orthorhombic SnGa$_4$O$_7$ (tin gallium oxide) (space group Pmn2$_1$) / MS-PBEl / theoretical largest spacing between adjacent energy levels near the Fermi level: 2.946 eV / theoretical occupied-unoccupied gap: 2.946 eV